Simulation summary

Ga2O3 (amorphous), Ga atom (bonded to 4 O; 3.22 Å from the defect) at an O vacancy (charge 0; the missing O was bonded to 3 Ga; nearest metals Ga at 1.3 Å, Ga at 1.8 Å, Ga at 1.9 Å, Ga at 3.2 Å and Ga at 3.4 Å)
functional: r²SCAN
remark: such values missed their lab check; a learned potential made the glass; includes a lasting rearrangement of the glass
quadrupole coupling C_Q of ⁷¹Ga: 16.7 MHz
field-gradient asymmetry η: 0.58

polar orthorhombic HfO2 (space group 29) with cation-site In at 6.25% and compensating O vacancies on 1.56% of the O sublattice, (001) film at -2% biaxial strain, one quasi-random Hf30In2O63 cell
functional: r2SCAN+rVV10
effective coordination number of In: 6.1
mean bond length of In: 2.155 Å
effective coordination number of Hf: 6.7
mean bond length of Hf: 2.113 Å
effective coordination number of O: 3.4
mean bond length of O: 2.114 Å